Simulation summary

| Formula | Symmetry | Functional | Result |
|---|---|---|---|
| Mn3Nb(PO4)4 | P1 | r2SCAN+U | hull distance 69 meV per atom; mass per unit volume 3.58 g cm⁻³ |
| Ni2HfAl | P63/mmc | r2SCAN | Ni 3d partial density of states at the Fermi level per eV per Ni atom 0.35; Hf 5d partial density of states at the Fermi level per eV per Hf atom 0.75; Al 3p partial density of states at the Fermi level per eV per Al atom 0.63 |
| La6InSb2Te3 | C2/m | r2SCAN+rVV10 | resistivity × MFP, worst axis 51.9 ×10⁻¹⁶ Ω m² |
| CsSrVBr6 | P312 | r2SCAN+U+rVV10 | m*_DOS (electrons) 4.4 mₑ; Nc at room temperature 2.3e+20 cm⁻³; energy distance to the next-lowest conduction band with the same spin orientation 1.28 eV; exchange splitting between the conduction band minima of the two spin channels 1.25 eV; mh* 11 mₑ; valence-band density-of-states effective mass 7.2 mₑ |
| ZnGa14Al | P4/mmm | r2SCAN | volume 17.4 Å3/atom |
| KMgIrCl6 | P-31c | r2SCAN+rVV10 | mean K Bader volume 21.7 Å3; mean Mg Bader volume 5.5 Å3; mean Ir Bader volume 14.8 Å3; mean Cl Bader volume 30.3 Å3 |
| C7H10N6O8 | C2/c | r2SCAN+rVV10 | E(VB) − E(VB−1) 0.00 eV |
| Sc2Cu2Ga | P4/mbm | r2SCAN | unscreened plasma energy of the conduction electrons 4.54 eV; lowest bare plasma energy over all polarisations 3.68 eV; lowest plasmon frequency 6.65 eV; −ε1/ε2 at 633 nm 0.13; total solar absorptance of an opaque surface 40 %; visible light transmittance of a 10 nm film 28 % |